Computed values

formula; space group; system; method; remark; result; lab value
Mg3YSc3; P63/m; (0001) surface, 5.2 Å film; LDA; doubtful: it includes the strain energy of another functional's geometry; surface energy σ 1.07 J m-2; -
V₅Cr; P6₃/mmc; -; r2SCAN; -; "a-axis lattice constant 4.953 Å; unit-cell edge length c 7.512 Å; ρ 6.382 g/cm3; average nearest-neighbor distance ⟨d_NN⟩ 2.494 Å; shortest interatomic distance 2.375 Å"; -
Cd₂ZnTe₃; Pm; substitutional I impurity at the Te site (site 5 of 6), substitution level 1/12; mBJ; -; "calculated width of the largest electronic gap close to E_F 1.716 eV; calculated energy gap between occupied and unoccupied states 0.000 eV"; -
K2NaGa3Te6; C2/m; -; HSE06; doubtful: it includes the strain energy of another functional's geometry; E_mix (ref. NaGaTe₂ and KGaTe₂, both R-3m) 5.647 meV atom⁻¹; -
Ca₂CuFeO₃S; -; film with its surfaces parallel to the (100) planes, ~8 Å thick, outermost Fe replaced by Co; optPBE-vdW; -; "spin polarization near the Fermi level -34.09 %; maximum site-projected spin moment 3.095 Bohr magnetons"; -
TaMo₂ (110) surface; P4/mmm; 9.0 Å thick layer; HSE06; -; calculated electronic band gap 0.00 eV; -
HgSe (001) surface; Pmmn; 6.4 Å thick layer; r2SCAN; -; ionization potential 5.02 eV; HgSe (F-43m): ionisation energy 5.8 eV (photoelectric threshold)
Cs2AuMnBr6; I4/mmm; (100) surface, 3.9 Å film; HSE06; -; calculated electronic band gap 1.59 eV; -
AlB₂P₃; Pmm2; neutral B vacancy defect (site 3 of 3), relative to the pure elements, supercell of 48 atoms; r2SCAN; -; formation energy 2.56 eV; -
KNaZnSe₂ (001) surface; C2/c; 8.1 Å thick layer; LDA; doubtful: it includes the strain energy of another functional's geometry; surface energy σ 0.45 J m-2; -
MgPdAu₆ (100) surface; I4/mmm; 10.0 Å thick layer; PBEsol; doubtful; N(E) within ~0.2 eV of E_F 0.339 states/eV per atom; -
Rh₂AgAuP₄O₁₆; C2/m; -; r2SCAN; -; ΔH_f -1.58 eV per atom; -